| Formula | Case | Theory | Hirshfeld charge on the Mg atom [e] | Hirshfeld charge on each phenyl ligand [e] |
|---|---|---|---|---|
| gaseous MgPh2 | name: diphenylmagnesium | ωB97X-D3(BJ) | 0.66 | -0.33 |